First-principles data

Q: What does VASP (HSE06, coarse mesh) give for Ga3InSb4 under +1.2% strain?
A: The radiative recombination rate constant B is 0.551 10⁻¹⁰ cm³/s, the log10 of the direct hole Auger coefficient Cp is -26.02 cm⁶/s and the height of the lowest X or L conduction-band minimum is 0.394 eV.